{"formula": "monoclinic HfO2", "sg": "P21/c", "case": "Sc on Hf's site next to interstitial Cu, charge 0, atom: O with 1 Cu at 2.05 Å, 3 Hf at 2.18 to 2.28 Å and 1 Sc at 2.28 Å, 2.0 Å from the defect", "xc": "DFT-r2SCAN", "ground-state Bader charge of O [e]": -1.35, "shift in the QTAIM atomic charge of O from its value in the defect-free crystal [e]": 0.01}